Crystal & System & Functional & Remark & Result \\
\hline
bare amorphous InGaZnO4 & surface Zn atom (bonded to 3 O, and to O of the adsorbate; 1.5 Å below the adsorbate-free surface's top heavy atom) beside reacted H2O2 (split into HO2 (on Zn) and H (on O)), coverage 0.86 per nm² & r²SCAN+rVV10 & one small patch, and a learned potential made the glass; other products may be lower & shortest bond length Zn-O 1.89 Å; longest bond length Zn-O 2.08 Å; bond length Zn-O (to the adsorbate) 1.94 Å \\
hydroxylated wurtzite ZnO(0001), with 5.6 bridging OH per nm² & surface Zn atom (bonded to 4 O; 1.2 Å below the adsorbate-free surface's top heavy atom; one of 3 alike) beside the adsorbed product of the step O-H* + InMe3 → O-InMe2* + CH4, coverage 0.92 per nm² & r²SCAN+rVV10 & the slab has an unscreened polarization field; the product may have lower forms & shortest bond length Zn-O 1.96 Å; longest bond length Zn-O 2.06 Å \\